Calculated properties

LaIr2Sb2 [P4/nmm], 193Ir Mössbauer spectrum by r²SCAN → ⟨δ⟩ relative to Ir metal -0.59 mm/s
MgFeIr6 [No. 123], recoil-free γ-ray resonance absorption by iridium-193 by r²SCAN → ⟨δ⟩ relative to Ir metal 0.41 mm/s
Ba2RhIrO6 [C2/m], 193Ir Mössbauer spectrum by r²SCAN → ⟨δ⟩ relative to Ir metal -0.43 mm/s
Y2Ir7 [No. 166], recoil-free γ-ray resonance absorption by iridium-193 by r²SCAN → ⟨δ⟩ relative to Ir metal 0.86 mm/s
Ir3Zn [No. 44], recoil-free γ-ray resonance absorption by iridium-193 by r²SCAN → ⟨δ⟩ relative to Ir metal 0.01 mm/s
Sc2MgIr5B2 [No. 127], recoil-free γ-ray resonance absorption by iridium-193 by r²SCAN → ⟨δ⟩ relative to Ir metal 0.02 mm/s
iridium ditelluride [No. 5], recoil-free γ-ray resonance absorption by iridium-193 by r2SCAN+rVV10 → ⟨δ⟩ relative to Ir metal -0.42 mm/s
Lu3Ir3Ga8 [No. 71], recoil-free γ-ray resonance absorption by iridium-193 by r²SCAN → ⟨δ⟩ relative to Ir metal -0.26 mm/s
CoRuIr4 [No. 36], recoil-free γ-ray resonance absorption by iridium-193 by r²SCAN → ⟨δ⟩ relative to Ir metal 0.50 mm/s
MgTi4Ir5 [No. 123], recoil-free γ-ray resonance absorption by iridium-193 by r²SCAN → ⟨δ⟩ relative to Ir metal 1.14 mm/s
Nb2Rh3Ir3 [No. 47], recoil-free γ-ray resonance absorption by iridium-193 by r²SCAN → ⟨δ⟩ relative to Ir metal 0.85 mm/s
Ir3S4 [No. 12], recoil-free γ-ray resonance absorption by iridium-193 by r²SCAN → ⟨δ⟩ relative to Ir metal -0.63 mm/s
W4Ir5Ga [No. 123], recoil-free γ-ray resonance absorption by iridium-193 by r²SCAN → ⟨δ⟩ relative to Ir metal 0.53 mm/s
Ta2Ir2SnSi [No. 6], recoil-free γ-ray resonance absorption by iridium-193 by r²SCAN → ⟨δ⟩ relative to Ir metal 1.37 mm/s
Y2Ir4GaSi3 [No. 115], recoil-free γ-ray resonance absorption by iridium-193 by r²SCAN → ⟨δ⟩ relative to Ir metal 0.68 mm/s
Mo4Rh2Ir3 [No. 12], recoil-free γ-ray resonance absorption by iridium-193 by r²SCAN → ⟨δ⟩ relative to Ir metal 1.08 mm/s
Ba4ZnIr2O10 [Cmc21], 193Ir Mössbauer spectrum by r²SCAN → ⟨δ⟩ relative to Ir metal -0.05 mm/s
Y3MgIr8 [R3m], 193Ir Mössbauer spectrum by r²SCAN → ⟨δ⟩ relative to Ir metal 1.04 mm/s
FeIr5Al6 [No. 65], recoil-free γ-ray resonance absorption by iridium-193 by r²SCAN → ⟨δ⟩ relative to Ir metal -0.29 mm/s
CoIr2 [No. 62], recoil-free γ-ray resonance absorption by iridium-193 by r²SCAN → ⟨δ⟩ relative to Ir metal 0.53 mm/s
La2Ir4AsP3 [P-4m2], 193Ir Mössbauer spectrum by r²SCAN → ⟨δ⟩ relative to Ir metal -0.35 mm/s
La2CoIr4As3 [P-4m2], 193Ir Mössbauer spectrum by r²SCAN → ⟨δ⟩ relative to Ir metal -0.41 mm/s
InIr3Te5 [P2/m], 193Ir Mössbauer spectrum by r²SCAN → ⟨δ⟩ relative to Ir metal -0.71 mm/s
TiWIr6 [P4/mmm], 193Ir Mössbauer spectrum by r²SCAN → ⟨δ⟩ relative to Ir metal 0.54 mm/s